First-principles data

- a-InGaZnO4 (low density, 5.24 g/cc), In atom (neighbours O at 2.10, 2.15, 2.18, 2.26 and 2.30 Å; H at 1.86 Å; nearest metal Ga at 3.00 Å; 1.86 Å from the defect) at interstitial H (charge -1; as H on metal; nearest metals In at 1.9 Å, In at 2.1 Å, Ga at 3.1 Å, Ga at 3.1 Å and Zn at 3.4 Å): HSE06 ΔSCF on r2SCAN geometries (remark: not checked against measurements; a learned potential made the glass; usually not the lowest form at this charge; without the cell's charged background, about 0.2 eV higher per unit of positive charge) In 3d binding energy relative to the average for indium in the defect-free film -0.64 eV